* Hf5Co3 (P4/mmm, #123): SCAN N(E) within ~0.2 eV of EF 0.750 states/eV per atom, spin polarization near the Fermi level -0.75 %, maximum local spin moment 1.545 μ_B
* V4CN (P-3m1), on the lattice of Ta4CN: HSE06 N(E) within ~0.2 eV of EF 0.590 states/eV per atom
* Hf2V2N3 (I4/mmm, #139): optB86b-vdW N(E) within ~0.2 eV of EF 0.540 states/eV per atom
* Nb5Ni (Cmmm, #65), -2% biaxial strain in the (001) plane: r²SCAN N(E) within ~0.2 eV of EF 0.941 states/eV per atom, strain energy per atom 11.39 meV/atom, mean in-plane stress σ∥ (positive = tensile) -5.362 GPa